{"compound": "Hf3GeO8", "space_group": "I-42m", "method": "r²SCAN+D3(BJ)", "calculated E_gap [eV]": 5.23}
{"compound": "InCu2Ta", "space_group": "Fm-3m", "system": "(110) in-plane biaxial strain of +3%", "method": "DFT-PBEsol", "calculated E_gap [eV]": 0.00}
{"compound": "FeMnB2", "space_group": "Amm2", "method": "hybrid DFT (HSE06)", "calculated E_gap [eV]": 0.00}
{"compound": "GeC2N4", "space_group": "Pn-3m", "method": "vdW-DF3-opt2", "calculated E_gap [eV]": 4.00}